HSE06 gives a neutral Ag-on-Ge antisite in AgInGeO4 [I-4] (28-atom cell) a calculated largest spacing between adjacent energy levels near the Fermi level of 1.509 eV and a calculated HOMO-LUMO gap of 0.000 eV.
rev-vdW-DF2 predicts that Sn2PtS6 [C2/m] has a mean atomic volume of 21.5 A^3/atom.
LDA gives Be17Zr2 [R-3m] an electronic density of states near the Fermi level (within about 0.4 eV) of 0.162 states/eV per atom.
LDA gives VAu3 [P63/mmc] (remark: not the ground state) an electronic density of states near the Fermi level (within about 0.2 eV) of 1.081 states/eV per atom, a spin polarisation in the vicinity of the Fermi level of 49.63 % and a highest spin moment of any atom of 1.876 μ_B.
r2SCAN predicts that Si substituting for Ga in LaPt4CuGa2 [R-3m] (1 in 8) has an electronic density of states near the Fermi level (within about 0.4 eV) of 0.367 states/eV per atom.
r2SCAN+D4 predicts that Cu2ZnIn2SeS4 [Cm] (remark: doubtful: it includes the strain energy of another functional's geometry) has an E_form of -0.71 eV per atom.
HSE06 gives RbReO4 [I41/a] a calculated bandgap energy of 6.00 eV.
HSE06 gives indium at the germanium position in Ti4C3Ge MAX phase (25% In) an electronic density of states near the Fermi level (within about 0.4 eV) of 0.223 states/eV per atom.
PBEsol gives a neutral missing yttrium atom in Y3O [P6322] (24-atom cell) an electronic density of states near the Fermi level (within about 0.4 eV) of 1.134 states/eV per atom.
r2SCAN gives a neutral missing nickel atom in SrNi2Si2 [I4/mmm] (25-atom cell, from the pure elements) an E_form of 1.54 eV.
PBEsol+DMFT predicts that V5Mo7 [C2/m] has a largest paramagnetic-state d-shell local moment at long times of 0.129 μ_B, a largest instantaneous d-electron local moment of 1.861 μ_B and a quasiparticle mass enhancement of 1.171.
HSE06 gives the (100) surface of BaS3 [Aea2] (6.8 Å film) an IP of 5.12 eV.
SCAN+rVV10 gives Pd2CuSn [Fm-3m] a calculated bandgap energy of 0.00 eV.
EAM (force field) predicts that Ni5Co2Cu4 [Cm] has a mean atomic volume of 11.3 A^3/atom.
GFN1-xTB (tight binding) gives W3Se4STe [P1] (remark: doubtful: it relaxed to a cell whose proportions differ from the given one's by over 8%) a mean atomic volume of 18.4 A^3/atom.
PET-OMat-S (machine-learned potential) gives MnCoPtNi6 [Cm] a shear modulus (VRH average) of 85.00 GPa, a Young's modulus E in the Hill approximation of 214.4 GPa, a maximum zone-centre vibrational frequency of the computational cell of 256.9 cm⁻¹, an excess enthalpy over a mechanical mixture of C2/m Co2PtNi6 and C2/m Mn2PtNi6 of 1.074 meV atom⁻¹, a Voigt-Reuss-Hill Poisson ratio ν_VRH of 0.261 and a polycrystalline longitudinal elastic wave velocity v_l of 5.003 km s⁻¹.
r2SCAN predicts that a neutral oxygen interstitial in AgGa2Se4 [P-42m] (28-atom cell) has a largest host-atom relaxation distance of 1.176 angstrom.
r2SCAN predicts that a neutral O vacancy (2-fold site) in CsFeS2O8 [P-3] (36-atom cell, from the pure elements) (remark: not the ground state) has an E_form of 2.94 eV.
r2SCAN predicts that SrHf15C16 [Im-3m] has an electronic density of states near the Fermi level (within about 0.4 eV) of 0.215 states/eV per atom.
HISS gives a BaSr4Zn(101) slab [P4/mmm] (11.6 Å film) a calculated bandgap energy of 0.00 eV.
PBEsol+DMFT gives a neutral vanadium-on-iron antisite in VFeSb [P63/mmc] (36-atom cell) a largest paramagnetic-state d-shell local moment at long times of 0.913 μ_B and a largest instantaneous d-electron local moment of 2.098 μ_B.
MS-B86bl gives a neutral missing oxygen atom (1-fold site) in SrHfV2O8 [P-3m1] (36-atom cell) a net spin magnetic moment per cell of 0.000 μ_B and a highest spin moment of any atom of 0.000 μ_B.
MACE-MPA-0 (machine-learned potential) gives antimony at the tellurium position in RbScTe2 [R-3m] (1 in 14) a substitution energy E_sub of 1.67 eV.
r2SCAN predicts that a neutral missing calcium atom in a sheet of CaO4Cl2 (28-atom cell) has an out-of-plane distance between the outermost atoms of 4.407 angstrom, an average outward displacement of the defect's nearest neighbors of 0.424 angstrom and a largest host-atom relaxation distance of 0.460 angstrom.